Calculated properties

Formula & Space group & System & Functional & Nearest-neighbor Ga-O distance (charge state +1) [angstrom] & Distance of the Ga atom from the lattice site, charge +1 [angstrom] & Nearest-neighbor Ga-O distance (charge state 0) [angstrom] & Distance of the Ga atom from the lattice site, charge 0 [angstrom] & Nearest-neighbor Ga-O distance (charge state -1) [angstrom] & Distance of the Ga atom from the lattice site, charge -1 [angstrom] \\
\hline
Zn2SnO4 & P4122 & Ga on Sn's site & r2SCAN & 1.92 & 0.31 & 1.97 & 0.03 & 1.96 & 0.01 \\